DFT results

formula  method  remark  reaction energy at infinite separation of the adsorbed species [eV]
surface reaction NH$_{2}$(ads) + O(ads) → NH(ads) + OH(ads) on Ru(10$\bar{1}$1)  rev-vdW-DF2  not checked against measurements  -0.05